NaAcPb2S4 (space group Fmmm, orthorhombic)
functional: HSE06
theoretical band gap: 1.45 eV

Lu3CuO6 (space group P-1), +3% uniaxial strain along [010]
functional: PBEsol+DMFT
largest lasting moment of a d shell in the paramagnet: 0.019 μB
largest instantaneous moment of a d shell: 0.811 μB

epsilon-tricobalt nitride, ε_biax = +1.6% in the (10-10) plane, all other strains zero
functional: HSE06
net moment: 1.00 μB/atom

C15H30InN3O3S3 (space group P-1, triclinic)
functional: HSE12
theoretical smallest direct gap: 5.294 eV